Simulation summary

SnSiC2 in P3m1 by DFT-PBEsol → shear sound speed (polycrystalline) 4.628 km s⁻¹, θ$_D$^el 647.3 K
bct In by r2SCAN+rVV10 → ρλ figure of merit for basal-plane transport 6.669 10⁻¹⁶ Ω m², out-of-plane (c-axis) ρλ product 7.638 10⁻¹⁶ Ω m²
indium nickel antimonide InNiSb$_2$ in #115 by rSCAN (remark: doubtful: it includes the strain energy of another functional's geometry) → formation energy per atom 0.02 eV/atom
Na$_5$PF$_2$ in #123 by DFT (LDA) → DOS within ~0.2 eV of E$_F$ 0.080 states/eV per atom
zinc oxide ZnO in #194 by PBE+D4 → formation energy per atom -1.24 eV/atom; vs experimental value: ZnO (wurtzite, P63mc): formation enthalpy = -83.2 kcal/mol
CsAgP2S6 in Imm2 by DFT-PBEsol (remark: doubtful) → electron band mass 1.01 m_0
ordered VS$_{0.5}$Se$_{1.5}$, ultrathin sheet by DFT-PBE (remark: doubtful) → WF 5.37 eV
beta-CrPO$_4$ in #63, (001) in-plane biaxial strain of +3%, no out-of-plane cell relaxation by PBE0 (remark: not the ground state) → computed band gap 4.13 eV
HfSiO4 in R-3m by revTPSS → computed band gap 1.74 eV; vs experimental value: HfSiO4 (amorphous): band gap = 6.0 eV
CoAg intermetallic in #65 by DFT-PBEsol → net spin moment 0.83 μB per atom
Mn3ZnTe4 in P-43m by PET-OMat-S (machine-learned potential) → speed of sound (longitudinal, polycrystalline) 3.472 km s⁻¹, shear sound speed (polycrystalline) 1.670 km s⁻¹, θ$_D$^el 176.7 K
NbMo$_3$C$_2$N$_2$ in #6 by DFT-r2SCAN → a-axis length 5.030 Å, b 2.909 Å, unit cell dimension c 5.725 Å, theoretical density 8.579 g/cm³, mean NN distance 2.187 Å, angle between the a and c axes of the conventional cell 90.03 degrees
NdNi2Ge2 in I4/mmm, #139 by DFT-PBEsol → DOS within ~0.2 eV of E$_F$ 3.628 states/eV per atom, spin polarisation in the vicinity of the Fermi level 76.31 %, max. atomic spin moment m$_s$ 3.229 Bohr magnetons
GaAlP2 in P-4m2 by DFT-PBEsol → static ε$_r$ 11.6
hexagonal Pd$_2$Si, ε = +2.4% along [1$\bar{1}$00], all other strain components zero by DFT-r2SCAN → DOS within ~0.2 eV of E$_F$ 0.207 states/eV per atom, strain energy per atom 5.957 meV atom⁻¹, uniaxial tensile stress (negative in compression) 5.450 GPa
GaBNAs in #156 by DFT (LDA) → DOS within ~0.2 eV of E$_F$ 0.215 states/eV per atom
Fe$_2$CoPd intermetallic in #123 by PET-OMat-S (machine-learned potential) → V/N 12.7 Å^3/atom
titanium vanadium oxide TiVO$_4$ in #11, (100) biaxial strain, ε = -1.5% by PBE+U → net spin moment 0.17 μB per atom
ordered HgSe$_{0.5}$Te$_{0.5}$ in #156, -2.4% uniaxial strain parallel to [11$\bar{2}$0] by DFT-PBEsol → V/N 31.6 Å^3/atom
HfZrTaN3 in P3m1, at 5 GPa by DFT-r2SCAN → DOS within ~0.4 eV of E$_F$ 0.342 states/eV per atom
lithium iron oxide LiFeO$_2$ in #186 by DFT-r2SCAN (remark: not the ground state) → net spin moment 1.25 μB per atom
manganese nickel tin sulfide MnNi$_2$SnS$_6$ in #8 by DFT (LDA) (remark: doubtful: it includes the strain energy of another functional's geometry) → formation energy per atom -0.49 eV/atom
ReWS$_2$Se$_2$ in #156, at 6 gigapascals by PBE+D3(BJ) → a-axis length 3.129 Å, unit cell dimension c 11.96 Å, theoretical density 9.700 g/cm³, mean NN distance 2.426 Å, shortest center-to-vertex distance in the W coordination polyhedron 2.387 Å, longest W–X distance (X = first-shell neighbor) 2.514 Å
GeTe, ultrathin sheet, ε$_{biax}$ = -1.5% in plane by PET-MAD-S 1.6 (machine-learned potential) (remark: doubtful: it relaxed to a cell whose proportions differ from the given one's by over 8%) → strain energy per atom 2.923 meV atom⁻¹, average in-plane stress σ$_{2D}$ (+ tensile, − compressive) -0.665 N/m